First-principles data

Compound, Symmetry, System, Theory, "Migration barrier for Li by vacancies in all three directions, by HSE06 [eV]"
Li3OCl, Pm-3m, -, "a search for hops corrected in HSE06 (with a learned potential, which alone relaxed some or all structures)", 0.33
Li23N8H, Pmn21, "ion: Li, by: vacancy, directions: 3", "HSE06 (on a learned potential's structures, which DFT didn't relax again where its forces were small, with any size correction from that potential's own relaxations, and in HSE06's lattice)", 0.27
tetragonal lithium manganese dioxide, "I4_1/amd, No. 141", "ion: Li, by: vacancy, directions: 3", "a search for hops corrected in HSE06 (with a learned potential, which alone relaxed some or all structures)", 0.21